{"compound": "Al2GeTe", "space_group": "I-42d", "system": "+2.25% shear strain between [100] and [001]", "method": "r²SCAN", "remark": "without LO-TO splitting", "top optical phonon [cm⁻¹]": 387}
{"compound": "CaMg2Bi2", "space_group": "P-3m1", "system": "at 2 GPa", "method": "r²SCAN", "remark": "without LO-TO splitting", "top optical phonon [cm⁻¹]": 251}
{"compound": "Ni2AuAg3", "space_group": "P4/mmm", "method": "MACE-MPA-0 (machine-learned potential)", "remark": "without LO-TO splitting", "top optical phonon [cm⁻¹]": 190}
{"compound": "Ir3CuAl4", "space_group": "P4/mmm", "system": "on the lattice of Co3CuAl4", "method": "r²SCAN", "remark": "without LO-TO splitting", "top optical phonon [cm⁻¹]": 524}
{"compound": "Cd2SnSiBi4", "space_group": "I-42m", "method": "LDA", "remark": "without LO-TO splitting", "top optical phonon [cm⁻¹]": 301}
{"compound": "Zr3Sc3Ru2Pd4", "space_group": "I4/mmm", "system": "+1.6% biaxial strain in the (110) plane", "method": "GGA-PBEsol", "remark": "without LO-TO splitting", "top optical phonon [cm⁻¹]": 254}
{"compound": "InB3P2Sb2", "space_group": "Cmm2", "method": "GGA-PBEsol", "remark": "without LO-TO splitting", "top optical phonon [cm⁻¹]": 837}
{"compound": "KLaSn2O6", "space_group": "Imm2", "method": "r2SCAN+D3(BJ)", "remark": "without LO-TO splitting", "top optical phonon [cm⁻¹]": 769}
{"compound": "In3GaAsPSb2", "space_group": "Cm", "system": "-0.5% biaxial strain in the (001) plane", "method": "r²SCAN", "remark": "without LO-TO splitting", "top optical phonon [cm⁻¹]": 334}
{"compound": "AgSnSb", "space_group": "F-43m", "system": "+0.75% uniaxial strain along [001]", "method": "GGA-PBEsol", "remark": "without LO-TO splitting", "top optical phonon [cm⁻¹]": 112}
{"compound": "Ga5P3As2", "space_group": "Cm", "method": "GFN1-xTB (tight binding)", "remark": "without LO-TO splitting", "top optical phonon [cm⁻¹]": 326}
{"compound": "Fr2MoCuI6", "space_group": "Fm-3m", "system": "at 1 GPa", "method": "HSE06", "remark": "not the ground state; without LO-TO splitting", "top optical phonon [cm⁻¹]": 178}